* Zr2PdNiSi4 (Pm, #6): optB88-vdW computed band gap 0.00 eV
* calcium hafnium oxide (R-3, #148): PBEsol B_0 141 GPa
* AuZn2Pb (P4/mmm, #123), keeping the AuZn2Ga lattice: HSE06 computed band gap 0.00 eV
* TlI-type tin(II) sulfide: r2SCAN (remark: doubtful: it includes the strain energy of another functional's geometry) ΔH_f -0.48 eV/atom; vs experiment: SnS (Pnma): formation enthalpy = -100 kJ/mol (298 K)
* ZrS3 (Cmcm), at 3 GPa: rev-vdW-DF2 volume 19.8 Å^3/atom
* MgZrPd (P-62m): PBEsol softest optical mode frequency at q = 0 (negative if unstable) 92.16 1/cm
* InGaAl8As4Sb6 (Pm, #6): r2SCAN ΔH_f -0.34 eV/atom
* InAl4BAs6 (Cm): PBEsol volume 22.1 Å^3/atom
* CsGeF3 (R3c, #161): PBEsol softest optical mode frequency at q = 0 (negative if unstable) 47.63 1/cm, average high-frequency dielectric constant 2.600, n_∞ (orientational average) 1.613, birefringence Δn (n_e − n_o) 0.007
* SnPtO4 (Cmmm, #65), biaxially strained by -1.5% in the (100) plane: SevenNet-l3i5 (machine-learned potential) ΔE vs. the undeformed cell 8.942 meV atom⁻¹, ⟨σ_∥⟩ (tension positive) -8.274 GPa
* Ga3Al2As4Sb (Cm): PET-OMat-S (machine-learned potential) softest optical mode frequency at q = 0 (negative if unstable) 56.08 1/cm
* MgCo4Zn3 (P4/mmm): HSE06 volume 13.5 Å^3/atom